| formula | symmetry | method | result |
|---|---|---|---|
| C15H16N2O6 | P21 | r2SCAN+rVV10 | number of electrons in occupied 2p states per N atom 3.0; N 2p-band center vs. VBM (occupied states) -4.88 eV |
| Ni4RhGa5 | P4/mmm | r²SCAN | number of electrons in occupied 4p states per Ga atom 2.3; mean energy of the filled gallium 4p states measured from the Fermi level -4.81 eV |
| TiVF6 | R-3 | r2SCAN+U | number of electrons in occupied 3d states per Ti atom 1.7; Ti 3d-band center vs. VBM (occupied states) -6.75 eV; number of electrons in occupied 3d states per V atom 3.2; V 3d-band center vs. VBM (occupied states) -1.08 eV; number of electrons in occupied 2p states per F atom 5.6; F 2p-band center vs. VBM (occupied states) -6.23 eV |
| AgScS2 | C2/m | r²SCAN | number of electrons in occupied 4d states per Ag atom 9.8; Ag 4d-band center vs. VBM (occupied states) -3.51 eV; number of electrons in occupied 3d states per Sc atom 1.6; number of electrons in occupied 3p states per S atom 4.9; S 3p-band center vs. VBM (occupied states) -2.86 eV |